Computed values

Crystal; Symmetry; Case; Method; Remark; Isotropic hyperfine parameter a(⁶⁹Ga) [MHz]; Ga-69 dipolar hyperfine constant A_dip (A∥ = A_iso + 2A_dip) [MHz]
InGaZnO4; P2/m; H interstitial paired with a Zn-site vacancy, Ga and Zn ordered in rows, charge 0, spin 1/2, about C1 symmetry, nucleus: Ga with 5 O at 1.87 to 2.11 Å, 1.89 Å from the atom with the most spin; PBEsol on HSE06 geometries; "this charge is never the stable one; the isotropic part lacks core polarization"; -80.1; -0.63
wurtzite GaN; P63mc; Fe interstitial, charge +1, spin 3/2, about C3v symmetry, nucleus: Ga with 4 N at 1.86 to 2.09 Å and 1 Fe at 2.29 Å, 2.29 Å from the atom with the most spin, mean of 3 alike; DD-PBE0 on HSE06 geometries; the isotropic part lacks core polarization; -35.8; 0.56
beta-Ga2O3; C2/m; O interstitial paired with a substitutional Al impurity at the Ga site, charge -1, spin 1/2, on the Ga site with 6 O at a mean 2.00 Å, about C1 symmetry, nucleus: Ga with 6 O at 1.93 to 2.15 Å, 2.54 Å from the atom with the most spin; PBEsol on HSE06 geometries; "this charge is never the stable one; the isotropic part lacks core polarization"; -22.9; -0.43
cubic GaAs; -; substitutional F impurity at the As site, charge +1, spin 1/2, about Cs symmetry, nucleus: Ga with 4 As at 2.45 to 2.47 Å, 4.06 Å from the atom with the most spin; HSE06; "this charge is never the stable one; the isotropic part lacks core polarization"; 103; 4.98